ωB97X-D3(BJ) gives gaseous AgCl(NH3)⁺ (doublet, cation of: amminechlorosilver) a Hirshfeld partial charge on silver of 0.48 e, a Hirshfeld partial charge on chlorine of 0.21 e, a Hirshfeld partial charge of the ammonia ligand of 0.31 e, a Hirshfeld spin population ρ_spin(Ag) of 0.10, a Hirshfeld spin population ρ_spin(Cl) of 0.90 and a Hirshfeld spin population on coordinated ammonia of 0.00.